Sr4Ca2SnGeSe8 (space group C2/m)
functional: DFT (PBEsol)
volume per atom: 27.4 Å3/atom